Computed values

With r2SCAN, we obtain for a Ga atom (bonded to 5 O at 1.88 to 2.04 Å) in a-In–Ga–Zn–O with cation ratio In:Ga:Zn = 1:2:1 (defect-free, quenched sample 7) (remark: such values missed their lab check; a learned potential made the glass; the sign means little, as η is near 1) a ⁷¹Ga quadrupolar coupling constant C_Q of 8.4 MHz and an asymmetry η$_{Q}$ of the quadrupole coupling tensor of 0.90.
Calculations on a pair made of a Ga atom occupying an Al lattice site and a Ge atom occupying an Al lattice site in corundum (aluminum oxide) (charge 0, spin 1/2, about C3 symmetry, nucleus: O with 2 Al at 1.84 to 1.85 Å, 1 Ga at 2.05 Å and 1 Ge at 2.12 Å, 2.12 Å from the atom with the most spin, mean of 3 alike) with DD-PBE0 on HSE06 geometries (remark: this charge is never the stable one) yield an isotropic hyperfine parameter a for ¹⁷O of -59.8 MHz, an A$_{dip}$(¹⁷O) (A∥ = A$_{iso}$ + 2A_dip) of -10.6 MHz, a ¹⁷O C$_{Q}$ of 2.40 MHz and a Voronoi atomic spin population ρ of 0.063 electrons.
Calculations on the reaction Mn* + 2 Cl* + 2 H(Me2amd)(g) → Mn vacancy + Mn(Me2amd)2(g) + 2 HCl(g) (Me2amd = N,N'-dimethylacetamidinate) at a top Mn atom (originally bonded to 5 Cl) on (10$\bar{1}$4) MnCl$_{2}$ surface (1.58 nm² cell) with rev-vdW-DF2//r²SCAN+rVV10 (remark: r2SCAN+rVV10 missed its lab check on which materials etch) yield an energy change of the overall reaction per etched atom of 3.32 eV.
With HISS, we obtain for interstitial oxygen in amorphous InGaZnO$_{4}$ quenched at 270 K/ps (at a site where it rests at charge 0 as a peroxide ion, with O bonded to Zn at 2.01 Å, Zn at 2.05 Å, In at 2.34 Å, and O bonded to Zn at 2.06 Å, Ga at 2.14 Å) (remark: a learned potential made the glass; not checked against measurements, and a related check on crystals missed; a single hole may be bound too weakly; one site in one model; includes a lasting rearrangement of the glass; a lower form of another sort isn't counted) a correlation energy U including structural relaxation of -0.81 eV.
With PBEsol, we obtain for an unsupported Ø 0.83 nm nanowire with [111] axial orientation, made of cobalt (space group Fm$\bar{3}$m) (31 atoms per repeat, 300 K, current along the wire) (remark: not checked against measurements; a lower magnetic state may have been missed) a ballistic conductance G$_{b}$ of 4.55 G₀, a Sharvin conductance per unit cross section G$_{Sh}$/A of 0.658 ×10¹⁵ S/m², a ballistic conductance per area normalized to the bulk value of 0.402, a CRTA conductivity divided by the bulk value at identical τ of 0.426 and a percentage of ballistic conductance carried by majority-spin electrons of 56 %.
Calculations on a freestanding 3-cation-layer (001) slab cleaved from bulk C2/m β-Ga$_{2}$O$_{3}$ (indexed on a 12.2 × 3.0 × 5.8 Å cell, bare) with r²SCAN on r²SCAN+rVV10 geometries (remark: not checked against measurements; it may have no barrier to the lower form; only metastable) yield an unsigned vacuum potential jump ΔV$_{vac}$ between opposite faces of 0.39 eV.
Calculations on the surface reaction SiCHCH$_{2}$* → CH$_{2}$CH* + Si* over η2-CuAl(001) (Al/Cu termination, b < c < a setting) with harmonic transition-state theory on rev-vdW-DF2 (remark: this method missed its lab check on barriers) yield a log10 of the forward rate constant in s⁻¹ at 200 °C of 7.5, a log10 of the forward rate constant in s⁻¹ at 300 °C of 8.5, a log10 of the forward rate constant in s⁻¹ at 400 °C of 9.2 and a log10 of the reverse reaction rate per site in s⁻¹ at unit coverages and 300 °C of 6.7.
Calculations on an O atom (in Cl2H2O2V; bonded to H and V; accepting an H bond from O; one of 2 alike) of the adsorbed product of the step O-VOCl2* + H2O → O-VCl2(OH)2* (earlier: VOCl3 binds at O-H and loses Cl as HCl) on hydroxylated α-cristobalite SiO$_{2}$(101) (single silanols, 4.9 OH/nm²) (coverage 0.61 per nm²) with r²SCAN+rVV10 (remark: the product may have lower forms) yield a bond distance R(O–H) of 0.97 Å, a bond distance R(O–V) of 1.82 Å, a H···A contact length of the accepted hydrogen bond (D = O) of 1.77 Å and a vertical position with respect to the top non-H surface atom prior to adsorption of 1.3 Å.
Calculations on gaseous SnCl3(OH) (name: trichloro(hydroxo)tin) with G0W0@ωB97X-D3(BJ)//ωB97X-D3(BJ) (remark: not checked against measurements) yield an electron binding energy of occupied level 2, numbered downward from the highest with degenerate levels taken together of 12.5 eV, an electron binding energy of occupied level 3, numbered downward from the highest with degenerate levels taken together of 12.5 eV, an electron binding energy of occupied level 4, numbered downward from the highest with degenerate levels taken together of 12.8 eV, an electron binding energy of occupied level 5, numbered downward from the highest with degenerate levels taken together of 12.8 eV, an electron binding energy of occupied level 6, numbered downward from the highest with degenerate levels taken together of 13.7 eV and an electron binding energy of occupied level 7, numbered downward from the highest with degenerate levels taken together of 14.4 eV.
Calculations on a pair made of a N atom occupying an O lattice site and a Sc atom occupying a Hf lattice site in polar orthorhombic hafnia (space group Pca2$_{1}$) (charge +3, spin 1/2, on the O site with 3 Hf at a mean 2.10 Å, about C1 symmetry) with DD-PBE0 on HSE06 geometries (remark: the electron may be partly the host's own) yield a combined contribution of all hafnium atoms to the net spin magnetisation of 0.02 electrons, a combined contribution of all nitrogen atoms to the net spin magnetisation of 0.56 electrons, a combined contribution of all oxygen atoms to the net spin magnetisation of 0.41 electrons and a combined contribution of all scandium atoms to the net spin magnetisation of 0.01 electrons.
Calculations on PH$_{3}$ adsorbed on GaN(10$\bar{1}$0) with one NH$_{2}$ on each top Ga and one H on each top N (coverage 1.01 per nm², intact) with r²SCAN+rVV10 yield a total Bader charge summed over the adsorbate atoms, net of nuclear charge of -0.01 e and a shift in the local vacuum level above the surface upon adsorption of 0.12 eV.
Calculations on the β polymorph of Ga$_{2}$O$_{3}$ (C2/m) with 6.3×10²⁰ cerium atoms per cm³ in place of 1.67% of its gallium atoms (periodic array of neutral dopants, site beside 6 O, at the undoped r2SCAN lattice, no spin-orbit coupling) with LAK on r²SCAN geometries (remark: not checked against measurements; one dopant per cell can't show mixed charge states; dopant states pin the Fermi level, so the carrier count is an estimate) yield a number of conduction-band electrons per donor of 0.24.
Calculations on Au on Hf's site in HfZrO4 (space group Pc) (net spin 1 μB at charge -4 and 0 μB at charge -5, in a metastable form at charge -4) with DD-r²SCAN (remark: one charge is never the lowest (negative U); it has rearranged away from the named sites; an unsure charge correction; the host also self-traps holes; such values missed their lab check) yield an E$_{em}$^vert (h⁺ capture, initial q = -5) of 2.95 eV and a vertical photoionisation energy for hole release from charge state -4 of 5.18 eV.
With ωB97M-V/C-PCM//B3LYP-D4, we obtain for the aqueous cleavage of the Si-N bond of Si(CH3)(NH2)2-NHSiH3 (a cluster model of SiCN) by F⁻ with NH4⁺ (3 further explicit waters, etchant at 1 mol/L, its parts already together, associative path) (remark: this method missed its lab check) a Gibbs free energy of the reactant complex relative to the separated reactants at 25 °C of 24.2 kJ/mol, a Gibbs free energy of the first transition state (Si-F bond formation) relative to the separated reactants at 25 °C of 48.5 kJ/mol, a relative Gibbs energy of intermediate 1 (adduct, 25 °C, separated reactants = 0) of -6.3 kJ/mol, a free energy of intermediate 2 (an adduct) with respect to the isolated reactants at 25 °C of 55.4 kJ/mol, a G(TS3, H transfer) − G(isolated reactants) at 25 °C of 64.9 kJ/mol and a ΔG(INT3, adduct) vs. separated reactants at 25 °C of 32.6 kJ/mol.
Calculations on intact adsorbed BCl3 on fully NH-covered TiN(111), with NH on the N sites that continue the bulk lattice (coverage 1.08 per nm²) with r²SCAN on r²SCAN+rVV10 geometries (remark: an idealized termination) yield a work function after adsorption of 4.77 eV.
Calculations on a Sn atom occupying a P lattice site in InAl$_{3}$P$_{4}$ (space group P$\bar{4}$3m) (an ordered alloy) with r2SCAN yield a d$_{min}$(Sn–Al), q = 0 of 2.57 Å and a Sn dopant offset from the lattice site at q = 0 of 0.09 Å.
With HSE06-D3(BJ)//r²SCAN+rVV10, we obtain for the reaction Si2H5* → SiH2* + SiH3* (decomposition of an adsorbed fragment; the group's SiH3 moves to a surface Ge atom that is bonded to its site, and its Si atom bonds to a surface Ge atom that is bonded to its site) at neighbouring atoms of two dimers in one row (Ge-Si2H5 and Ge-H) on clean Ge(001)-(2×1) apart from the reaction site (2.56 nm² cell) (remark: r2SCAN+rVV10 missed its lab check on barriers; a state with two lone dangling bonds may have a lower, spin-polarized form) an activation energy barrier (E$_{a}$) of 0.52 eV and a reverse reaction barrier of 0.51 eV.
With harmonic transition-state theory on r²SCAN+rVV10//rev-vdW-DF2, we obtain for the reaction Al(N(CH3)3)* → Al* + N(CH3)3* on Al-terminated D023-ZrAl3(110) (remark: the same calculation in rev-vdW-DF2 missed its lab check on barriers) a log10 of the forward rate constant in s⁻¹ at 200 °C of 7.6, a log10 of the forward rate constant in s⁻¹ at 300 °C of 8.6, a log10 of the forward rate constant in s⁻¹ at 400 °C of 9.3 and a log10 of the reverse reaction rate per site in s⁻¹ at unit coverages and 300 °C of 6.3.
With r²SCAN+rVV10, we obtain for a single Pd adatom on Mg(0001) (remark: this method missed its lab check on barriers) an adatom migration barrier for hopping in the most favorable direction of 0.080 eV.
With r²SCAN ΔSCF, we obtain for an O atom (neighbours Ga at 1.91 Å (which has 5 O), Ga at 2.02 Å (4 O), In at 2.32 Å (6 O), In at 2.35 Å (6 O); 1.75 Å from the defect) at an O vacancy (charge +2; the missing O was bonded to 3 Ga; nearest metals Ga at 1.6 Å, Ga at 2.3 Å, Ga at 3.0 Å, Ga at 3.2 Å and Ga at 3.3 Å) in amorphous In-Ga-Zn oxide (In:Ga:Zn = 1:4:1) (remark: not checked against measurements; a learned potential made the glass; includes a lasting rearrangement of the glass; without the cell's charged background, about 0.2 eV higher per unit of positive charge) a ΔBE(O 1s) relative to the O mean in the defect-free film of 0.04 eV.
With r2SCAN, we obtain for a-SnO$_{2}$:H_i (charge +1, as a hydroxyl whose O is bonded to Sn at 2.03 Å, Sn at 2.03 Å, with the next O 1.4 Å from H) (remark: a learned potential made the glass; this method's wavenumbers just missed their lab check) a calculated harmonic O-H stretch frequency of 2213 cm⁻¹, a d(O–H) of 1.045 Å and a Bader charge on H of 0.65 e.
Calculations on polar Pca2₁ Hf$_{0.5}$Zr$_{0.5}$O$_{2}$ containing Pr on 6.25% of cation sites together with compensating O-site vacancies on 1.56% of O sites (stress-free, one quasi-random Hf15Zr15Pr2O63 cell) with r2SCAN (remark: not checked against measurements) yield a K$_{VRH}$ of 198 GPa and a G$_{VRH}$ of 100 GPa.
With ωB97M-V/SMD//B3LYP-D4, we obtain for the transition state in the aqueous oxidation of the Si-H bond of Si(GeH3)(SiH3)2-H (a cluster model of SiGe) by peracetic acid (3 further explicit waters, etchant at 1 mol/L, one-step oxidation; at this point: Si-O forms, H-O forms, Si-H breaks, O-O breaks and H transfer) a Wiberg index of the scissile Si–H bond to the leaving group of 0.66, an intrinsic atomic orbital partial charge on the central silicon atom of 0.38 e, an IAO charge q(H) of the leaving atom of -0.10 e and a WBI of the forming Si–O bond of 0.43.
Calculations on the reaction Hf(HN(CH3)2)Cp(NH)* → HfCp(NH)* + HN(CH3)2* on Hf/N-terminated HfN(100) with optB88-vdW//rev-vdW-DF2 (remark: the same calculation in rev-vdW-DF2 missed its lab check) yield an E$_{a}$ from the adsorbed reactant of 0.12 eV.